| Formula | Symmetry | System | Method | Remark | Energy relative to the P4/nmm structure [meV/atom] |
|---|---|---|---|---|---|
| CsCl-type ruthenium monosilicide | No. 221 | - | HSE | doubtful: it includes the strain energy of another functional's geometry | -206.6 |
| HfZrAg | No. 107 | - | HSE | doubtful: it includes the strain energy of another functional's geometry | -3.44 |
| Zr2Si | P-62m | - | LDA (VWN) | doubtful: it includes the strain energy of another functional's geometry | -36.72 |
| zirconium monosulfide (ZrS) | No. 216 | - | RPA@r²SCAN | doubtful: it includes the strain energy of another functional's geometry | 629.1 |
| sodium hydroselenide (NaHSe) | No. 40 | - | HSE06+D3(BJ) | doubtful: it includes the strain energy of another functional's geometry | -13.26 |
| B2 titanium nickelide | - | - | HSE | doubtful: it includes the strain energy of another functional's geometry | -9.81 |
| In2AsSb | No. 129 | Pmmn before relaxation | DFT-LDA | doubtful: it includes the strain energy of another functional's geometry | -0.11 |
| Ca3Y | No. 65 | - | optB88-vdW | doubtful: it includes the strain energy of another functional's geometry | 53.92 |